| Formula | Case | Functional | Remark | Energy of segregation from the same kind of site in bulk Al3Sc to the most stable site (negative if bound) [eV] |
|---|---|---|---|---|
| S_Sc substitution at the Σ5 (210)[001] STGB in Cu3Au-type Al3Sc | with 0.89 solute atoms per square nanometre | r²SCAN | not checked against measurements | -1.31 |